Simulation summary

PBEsol ΔSCF on HSE06 geometries predicts that an N atom (bonded to 3 Si at 1.71 to 1.75 Å; 2.8 Å from the defect's centre; 6.4 Å into the amorphous Si3N4 from the other interface) at an N vacancy (charge +1; 6.2 Å into the amorphous Si3N4 from the interface) in a stack of SiO<sub>2</sub>/Si<sub>3</sub>N<sub>4</sub> stack (remark: atoms' shifts narrowly missed their lab check; one small model of the interface) has a N 1s binding energy shift relative to the average inside the defect-free amorphous Si<sub>3</sub>N<sub>4</sub> of 0.51 eV, an initial-state N 1s CLS vs. the mean line of the defect-free a-Si<sub>3</sub>N<sub>4</sub> interior of 0.58 eV and a total minus initial-state N 1s BE shift, both measured from the mean line inside the amorphous Si<sub>3</sub>N<sub>4</sub> with the defect absent of -0.07 eV. HSE06 predicts that the point defect Al<sub>Y</sub> in cubic yttrium oxide (q = -1, S = 1/2, 6-fold coordinated Y site with a mean O–Y distance of 2.28 Å, approximate C1 symmetry) has a N↑ − N↓ summed over all Al atoms of 0.00 electrons, a N↑ − N↓ summed over all O atoms of 0.38 electrons and a N↑ − N↓ summed over all Y atoms of 0.62 electrons. PBEsol on HSE06 geometries predicts that the point defect Ga<sub>C</sub> in carbon (Fd-3m, no. 227) (charge +1, spin 1, about C3v symmetry, nucleus: Ga with 4 C at 1.76 to 1.82 Å, part of the defect, 1.82 Å from the atom with the most spin) (remark: probably depends on the cell's size) has a nuclear quadrupole coupling constant (NQCC) of gallium-69 of -57.5 MHz and a Voronoi spin population of the atom of 0.113 electrons. PBEsol predicts that the band of the symmetric C-H stretch of CH3 bonded to C (3 modes per cell) at the reacting site after the step O-HfCl3* + tBuOH → O-HfCl2(OtBu)* + HCl (earlier: HfCl4 binds at O-H and loses Cl as HCl) on OH-terminated α-cristobalite SiO<sub>2</sub>(101) with 4.9 single Si-OH groups per nm² (A<sub>cell</sub> = 1.6 nm²) (remark: not checked against measurements; the product may have lower forms) has an IR intensity per cell with the field normal to the surface of 2.8 km/mol.